First-principles data

Crystal & Symmetry & System & Theory & Remark & Result & experiment \\
\hline
tungsten diarsenide (WAs2) & C2/m & neutral K_i, As-rich limit, 36-atom supercell & GGA-PBEsol & - & formation enthalpy 7.6 eV & - \\
Al3Ga5Se7S & P3m1 & P_Se (site 3 of 7), with 14.3% phosphorus & DD-r2SCANH & doubtful & total spin moment per cell 0.125 μB; maximum local spin moment 0.080 μB & - \\
CaSc2SiN4 & Cmcm & neutral Sc vacancy, 48-atom cell, from the pure elements & MACE-MPA-0 (machine-learned potential) & - & formation enthalpy 6.5 eV & - \\
Al11RhCa & P-1 & neutral V_Al (next to 9 Al, 2 Ca and 1 Rh), pure-element reservoirs, 26-atom supercell & optB88-vdW & doubtful: it includes the strain energy of another functional's geometry & formation enthalpy 0.2 eV & - \\
SnHf2Se6 & P-31m & two-dimensional crystal, 1 monolayer & HSE06+D3 & - & energy of cleavage 0.2 J m-2 & - \\
tin dioxide (SnO2) & P6222 & - & GGA-PBEsol & - & E_form -1.3 eV per atom & SnO2 (tetragonal, P42/mnm): formation enthalpy -580.7 kJ/mol (298 K) \\
FeZrH & Pmma & - & HSE & - & total magnetic moment per atom 0.5 μB per atom & - \\
In8Au & I4/mmm & - & r2SCAN+SOC & doubtful: it includes the strain energy of another functional's geometry & E_form 0.0 eV per atom & - \\
La2W3O12 & C2/c & - & r²SCAN & - & volume per atom 15 Å³ per atom & - \\
Pt2Co3Fe5(110) surface & P4/mmm & t_film = 7.7 Å & HISS & - & calculated bandgap 0.0 eV & - \\
L11 CuPt & R-3m & Fe_Cu, 1 out of 16 & GGA-PBEsol & - & lattice constant a 2.706 angstrom; c lattice constant 12.66 angstrom; average bond length at the dopant site (12 nearest neighbors) 2.666 angstrom; ΔV_atom/V_atom 0.185 % & - \\
Sr2NiTaO6 & I4/m & neutral Ni vacancy, 40-atom cell, from the pure elements & r²SCAN & - & formation enthalpy 6.1 eV & - \\
Rh5ScMg4 & P4/mmm & Al_Mg (next to 5 Mg, 8 Rh and 1 Sc), 1 out of 16 & HSE & - & near-Fermi-level density of states (DOS, window half-width ≈ 0.4 eV) 0.328 states/eV per atom & - \\
GeSi3C & R-3m & neutral Si_C, pure-element reservoirs, 40-atom supercell & HSE & doubtful: it includes the strain energy of another functional's geometry & formation enthalpy -2.1 eV & - \\
NiPtW(100) surface & I4mm & t_film = 5.4 Å & vdW-DF3-opt2 & - & surface formation energy 2.8 J m-2 & - \\
orthorhombic potassium cyanide(001) surface & Pmmn & t_film = 5.3 Å & PBEsol+D3(BJ) & doubtful: it includes the strain energy of another functional's geometry & surface formation energy 0.4 J m-2 & - \\